Calculated properties

At the DFT-r2SCAN level, HgK₂GeTe₄ in No. 121 shows a volume of 34 Å³/atom.

At the DFT-r2SCAN level, Sc₂Li₂CO₂ in No. 166 shows a volume of 10 Å³/atom.

According to DFT-HSE06, VMgBiO₅ in No. 14 has a volume of 14 Å³/atom.

According to r²SCAN+rVV10, ordered SnTe₀.₅S₀.₅ in No. 26 has a volume of 29 Å³/atom.